{"formula": "Mo₃Zn₂Ag₂O₁₂", "sg": "P1", "xc": "r²SCAN", "average QTAIM atomic volume of Ag [Å³]": 20.2, "average QTAIM atomic volume of Zn [Å³]": 8.7, "average QTAIM atomic volume of Mo [Å³]": 10.8, "average QTAIM atomic volume of O [Å³]": 15.0}
{"formula": "Na₃H₅Se₄O₁₆", "sg": "P-1", "xc": "r²SCAN", "average QTAIM atomic volume of Na [Å³]": 8.5, "average QTAIM atomic volume of H [Å³]": 1.4, "average QTAIM atomic volume of Se [Å³]": 8.3, "average QTAIM atomic volume of O [Å³]": 17.6}
{"formula": "Yb₂Te₄O₁₁", "sg": "C2/c", "xc": "r²SCAN", "average QTAIM atomic volume of Yb [Å³]": 11.8, "average QTAIM atomic volume of Te [Å³]": 17.3, "average QTAIM atomic volume of O [Å³]": 13.6}
{"formula": "Co₇Y₂B₃", "sg": "P6/mmm", "xc": "r²SCAN", "average QTAIM atomic volume of Y [Å³]": 13.5, "average QTAIM atomic volume of Co [Å³]": 12.3, "average QTAIM atomic volume of B [Å³]": 8.5}